According to DFT-PBEsol, LaRuIrP2 (I-4m2) has a (ρλ)_ab of 20.04 10⁻¹⁶ Ω m², a ρλ product along [001] of 13.93 10⁻¹⁶ Ω m², a ν_VRH of 0.319, a longitudinal acoustic velocity (polycrystalline average) of 4.667 km s⁻¹, an isotropic aggregate VS of 2.406 km s⁻¹ and a Debye temperature ΘD from the average sound velocity of 309.5 K. At the DFT-PBEsol level, Zr3CuZn2 (P4/mmm) shows a (ρλ)_ab of 13.53 10⁻¹⁶ Ω m², a ρλ product along [001] of 17.59 10⁻¹⁶ Ω m², a ν_VRH of 0.382, a longitudinal acoustic velocity (polycrystalline average) of 4.676 km s⁻¹, an isotropic aggregate VS of 2.043 km s⁻¹ and a Debye temperature ΘD from the average sound velocity of 264.7 K. At the DFT-PBEsol level, ZrNbGe2Sb2 (P4mm) shows a (ρλ)_ab of 20.71 10⁻¹⁶ Ω m², a ρλ product along [001] of 80.22 10⁻¹⁶ Ω m², a ν_VRH of 0.209, a longitudinal acoustic velocity (polycrystalline average) of 5.436 km s⁻¹, an isotropic aggregate VS of 3.296 km s⁻¹ and a Debye temperature ΘD from the average sound velocity of 402.3 K. At the DFT-r2SCAN level, NbZn2Ga (P4/mmm) shows a (ρλ)_ab of 17.34 10⁻¹⁶ Ω m² and a ρλ product along [001] of 17.91 10⁻¹⁶ Ω m². According to DFT-r2SCAN, WVC2 (R-3m) (lattice fixed to that of WTiC2) has a (ρλ)_ab of 5.956 10⁻¹⁶ Ω m² and a ρλ product along [001] of 6.261 10⁻¹⁶ Ω m². According to DFT-r2SCAN, Lu2PtAg (P4/mmm) has a (ρλ)_ab of 9.331 10⁻¹⁶ Ω m² and a ρλ product along [001] of 9.241 10⁻¹⁶ Ω m². According to DFT-PBEsol, V2WRh (P4/mmm) has a (ρλ)_ab of 7.782 10⁻¹⁶ Ω m², a ρλ product along [001] of 10.50 10⁻¹⁶ Ω m², a ν_VRH of 0.338, a longitudinal acoustic velocity (polycrystalline average) of 5.679 km s⁻¹, an isotropic aggregate VS of 2.812 km s⁻¹ and a Debye temperature ΘD from the average sound velocity of 391.9 K. According to DFT-PBEsol, PtAg2 (I4/mmm) has a (ρλ)_ab of 7.594 10⁻¹⁶ Ω m² and a ρλ product along [001] of 12.79 10⁻¹⁶ Ω m². At the DFT-PBEsol level, BaIrZn3 (I4mm) shows a (ρλ)_ab of 15.55 10⁻¹⁶ Ω m², a ρλ product along [001] of 24.16 10⁻¹⁶ Ω m², a ν_VRH of 0.379, a longitudinal acoustic velocity (polycrystalline average) of 2.747 km s⁻¹, an isotropic aggregate VS of 1.214 km s⁻¹ and a Debye temperature ΘD from the average sound velocity of 147.9 K. According to DFT-PBEsol, MgSc3Ir2 (P4/mmm) has a (ρλ)_ab of 19.93 10⁻¹⁶ Ω m², a ρλ product along [001] of 12.74 10⁻¹⁶ Ω m², a ν_VRH of 0.247, a longitudinal acoustic velocity (polycrystalline average) of 4.376 km s⁻¹, an isotropic aggregate VS of 2.536 km s⁻¹ and a Debye temperature ΘD from the average sound velocity of 314.3 K. At the DFT-PBEsol level, CaPdAlSi2 (I-4m2) shows a (ρλ)_ab of 18.16 10⁻¹⁶ Ω m², a ρλ product along [001] of 23.68 10⁻¹⁶ Ω m², a ν_VRH of 0.269, a longitudinal acoustic velocity (polycrystalline average) of 6.320 km s⁻¹, an isotropic aggregate VS of 3.555 km s⁻¹ and a Debye temperature ΘD from the average sound velocity of 456.1 K. At the TM level, HfZrN (P3m1) shows a (ρλ)_ab of 11.11 10⁻¹⁶ Ω m² and a ρλ product along [001] of 9.256 10⁻¹⁶ Ω m². At the DFT-r2SCAN level, La2N (P4/mmm) (lattice fixed to that of La2O) shows a (ρλ)_ab of 10.85 10⁻¹⁶ Ω m² and a ρλ product along [001] of 13.21 10⁻¹⁶ Ω m². According to SG4, BaMgCd (P-6m2) has a (ρλ)_ab of 15.58 10⁻¹⁶ Ω m² and a ρλ product along [001] of 26.69 10⁻¹⁶ Ω m². At the DFT-PBEsol level, CaNi3In2 (P6/mmm) shows a (ρλ)_ab of 32.04 10⁻¹⁶ Ω m², a ρλ product along [001] of 7.558 10⁻¹⁶ Ω m², a ν_VRH of 0.268, a longitudinal acoustic velocity (polycrystalline average) of 4.940 km s⁻¹, an isotropic aggregate VS of 2.780 km s⁻¹ and a Debye temperature ΘD from the average sound velocity of 356.5 K. At the DFT-r2SCAN level, PtLi2In (P4/mmm) shows a (ρλ)_ab of 9.627 10⁻¹⁶ Ω m² and a ρλ product along [001] of 11.81 10⁻¹⁶ Ω m².